Computed values

According to r2SCAN meta-GGA, RuRh2 in I4/mmm has an unscreened Drude ħω_p of 8.46 eV, a minimum unscreened plasma energy over polarizations of 7.14 eV, a lowest-energy plasmon of 9.48 eV, a negative of the ratio of the real to the imaginary part of the permittivity at 633 nm of 0.87, a solar-weighted absorptance of an optically thick sample of 18 % and a T_vis of a 10 nm film of 8 %.